According to DFT (r2SCAN), Mg3In12Bi (P4/mmm) has an interband ε2 (3 eV) of 5.1 and an interband ε2 (5 eV) of 1.1.
According to DFT (r2SCAN), HfPd4Al5 (P4/mmm, no. 123) has an interband ε2 (0.5 eV) of 98, an interband ε2 (0.75 eV) of 50, an interband ε2 (1 eV) of 30, an interband ε2 (1.25 eV) of 16, an interband ε2 (1.5 eV) of 14 and an interband ε2 (2 eV) of 11.
At the DFT (r2SCAN) level, MgHfPt (P4/nmm) shows an interband ε2 (0.5 eV) of 56, an interband ε2 (0.75 eV) of 40, an interband ε2 (1 eV) of 32, an interband ε2 (1.25 eV) of 38, an interband ε2 (1.5 eV) of 28 and an interband ε2 (2 eV) of 24.
At the DFT (r2SCAN) level, MgHf2Rh2 (P4/mbm, no. 127) shows an interband ε2 (3 eV) of 13 and an interband ε2 (5 eV) of 11.
At the DFT (r2SCAN) level, LaPd2Ge2 (P4/nmm, no. 129) shows an interband ε2 (0.5 eV) of 65, an interband ε2 (0.75 eV) of 46, an interband ε2 (1 eV) of 28, an interband ε2 (1.25 eV) of 22, an interband ε2 (1.5 eV) of 17 and an interband ε2 (2 eV) of 11.
At the DFT (r2SCAN) level, La3BiO2 (I4/mmm, no. 139) shows an interband ε2 (3 eV) of 14 and an interband ε2 (5 eV) of 4.2.
According to DFT (r2SCAN), VCoRuZn (F-43m, no. 216) has an interband ε2 (3 eV) of 25 and an interband ε2 (5 eV) of 8.7.
At the DFT (r2SCAN) level, ScIrPdIn (F-43m, no. 216) shows an interband ε2 (3 eV) of 11 and an interband ε2 (5 eV) of 13.